Simulation summary

According to PBEsol ΔSCF on r²SCAN+rVV10 geometries, a surface Al atom (bonded to 3 O, and to Cl of the adsorbate; 0.5 Å above the adsorbate-free surface's top heavy atom) beside reacted Si2Cl6 (split into Cl5Si2 (on Al and O) and Cl (on Al)) on bare (0001) surface of α-Al2O3 (0.73 nm⁻² coverage) (remark: its lab check passed, but had no case like this; other products may be lower) has an Al 2p3/2 binding energy shift relative to the substrate peak of 0.18 eV.